Ge2CO2 (I-4m2), neutral Ge vacancy, 25-atom cell by HSE06@PBE → theoretical gap between filled and empty levels 1.378 eV, net spin moment of the cell 2 μB, largest spin moment on one atom 0.423 μB
perovskite KMgF3 (Pm-3m, cubic), neutral V_{K} center, 40-atom supercell, elemental reference states by PBEsol (remark: doubtful) → formation energy 6.6 eV
Ge3STe2(010) slab (Cm, monoclinic), 8.1 Å thick film by HSE06@PBE → electron affinity 3.8 eV
ordered W0.75Mo0.25O3 (P4mm, tetragonal), neutral V_{W} center (site 2 of 3), 32 atoms/cell by LAK → net spin moment of the cell 1.998 μB, largest spin moment on one atom 0.382 μB
TaNbO3 (Cm, monoclinic) by revTPSS (remark: doubtful: it includes the strain energy of another functional's geometry) → formation energy -2.2 eV/atom
Ti3V2Si3 (P63/mcm, hexagonal), Mo_{V} center, 1 out of 8 by LDA → substitution energy 0.3 eV
AlCu (P-6m2, hexagonal) by PBE → density of states within about 0.2 eV of the Fermi level 0.239 states/eV per atom
ordered Sc0.5Al0.5N (P3m1, trigonal), neutral V_{N} center (next to 3 Al and 1 Sc), 36 atoms/cell by PBEsol → theoretical widest gap near the Fermi level 1.441 eV, theoretical gap between filled and empty levels 0.000 eV
WS2, neutral W_{S} center in a sheet, 36 atoms/cell by PBE (remark: doubtful) → ionization energy 4.7 eV
LiRhAl2 (I4/mmm, tetragonal), neutral Al_{Li} center, 32-atom supercell at +2% equibiaxial strain parallel to (001), pure elements as reservoirs by PBE → formation energy 0.9 eV
epsilon-CoSi(001) slab, 13.2 Å thick film by r²SCAN → surface energy 2.1 J/m2
PbSi2 (P3m1), (11-20) surface, 4.2 Å film by PBE → mean distance to the nearest neighbour 2.495 Å, distance between the film's outermost nuclei 2.983 Å, shortest distance between two atoms 2.301 Å